DFT results

At the LDA level, the (0001) surface of hcp Ba (P63/mmc) (14.2 Å film) shows an electronic density of states near the Fermi level (within about 0.2 eV) of 1.704 states/eV per atom.
At the vdW-DF2 level, $\mathrm{Ge_{O}}$ in hexagonal HgO (site fraction 1/12) shows a substitutional energy of 2.1 eV.
According to BLYP, Hf substituting for Zr in ZrNi3Ge2 (P63/mmc) (1 in 6) (remark: doubtful: it includes the strain energy of another functional's geometry) has a substitutional energy of 0.3 eV.
According to PBEsol, Zn$_2$AgLa (001) (Pnma) (d$_{slab}$ = 10.2 Å) has a theoretical E$_{gap}$ of 0.0 eV.
At the TASK level, $\mathrm{Cl_{S}}$ (next to 4 Cd) in ZnCdSSe (P3m1) (25% Cl substitution) (remark: doubtful) shows a net spin magnetisation per cell of 0.156 μB and a maximum spin magnetic moment on a single atom of 0.031 μB.
At the HISS level, MgBa$_2$S$_2$I$_2$ (100) (I4/mmm) (d$_{slab}$ = 5.0 Å) shows a theoretical min. direct gap of 4.334 eV.
At the PBEsol level, neutral $\mathrm{In_{Cu}}$ in In$_4$CuCa (P2$_1$/m) (24-atom supercell, elemental reference states) shows a formation enthalpy of 1.0 eV.
At the N12 level, $\mathrm{Au_{Mg}}$ in ZnCuLaMg (F-43m) (site fraction 1/8) shows an electronic density of states near the Fermi level (within about 0.4 eV) of 0.612 states/eV per atom.
At the r²SCAN level, Al$_6$NiCo$_5$ (Immm) shows a spin polarization ratio near the Fermi energy of 45.13 % and a maximum spin magnetic moment on a single atom of 0.607 μB.
According to LDA, Al$_3$Nb$_2$ (C2/m) (remark: doubtful: it includes the strain energy of another functional's geometry) has a formation energy of -0.3 eV atom⁻¹.
According to HSE06, Fe$_3$MoHf$_2$ (R-3m) (remark: not the ground state) has an electronic density of states near the Fermi level (within about 0.4 eV) of 0.420 states/eV per atom, a spin polarization ratio near the Fermi energy of 14.77 % and a maximum spin magnetic moment on a single atom of 2.746 μB.
According to PBEsol, $\mathrm{Cu_{Ge}}$ in CuAl2-type FeGe$_2$ (site fraction 1/16) has an electronic density of states near the Fermi level (within about 0.4 eV) of 0.533 states/eV per atom, a spin polarization ratio near the Fermi energy of -24.57 %, a net spin magnetisation per cell of 9.272 μB and a maximum spin magnetic moment on a single atom of 1.305 μB.
According to SG4, HgCaSrAs$_2$ (110) (Cmc2$_1$) (d$_{slab}$ = 12.7 Å) has an ionization potential (IP) of 3.0 eV.
At the r²SCAN level, $\mathrm{Rh_{Sr}}$ in antiferrodistortive TiSrO$_3$ (site fraction 1/8) shows a substitutional energy of 8.8 eV.
According to LDA, the (110) surface of Ba2MgSO6 (Fm-3m) (11.0 Å film) has an electron affinity χ of 4.1 eV.
At the HISS level, Pb$_3$Ca$_2$As$_3$O$_{12}$Br (P6$_3$/m) shows an average volume per atom of 16 Å³ per atom.
At the r²SCAN level, neutral $\mathrm{V_{Co}}$ in NiCoRuNb (Pmmm) (32-atom supercell, elemental reference states) (remark: doubtful) shows a formation enthalpy of 1.9 eV.
At the HSE06 level, TlCdZnAgS$_4$ (I-4) shows a theoretical E$_{gap}$ of 1.4 eV.
According to MACE-MPA-0 (machine-learned potential), Ca$_3$SeC$_3$ (P-6m2) has an average volume per atom of 19 Å³ per atom.
According to LDA, V$_3$Ti (110) (Cmcm) (d$_{slab}$ = 9.9 Å) has a theoretical E$_{gap}$ of 0.0 eV.
According to v2-sregTM, GeSi$_{12}$C$_3$ (Cm) has an electronic density of states near the Fermi level (within about 0.4 eV) of 0.137 states/eV per atom.
According to PBEsol, ordered Cd$_{0.5}$Zn$_{0.5}$Te (I-42d) has an incompressibility of 46 GPa.
At the HSE06+D3(BJ) level, $\mathrm{F_{O}}$ in BaP$_2$O$_4$H$_4$ (Ccce) (site fraction 1/16) shows a substitutional energy of 1.8 eV.
At the r²SCAN level, a (010)-oriented film of In$_3$Rh$_2$Ir (thickness ≈ 13 Å, indexed as {110} in the underlying cubic cell) shows an electronic density of states near the Fermi level (within about 0.2 eV) of 0.496 states/eV per atom.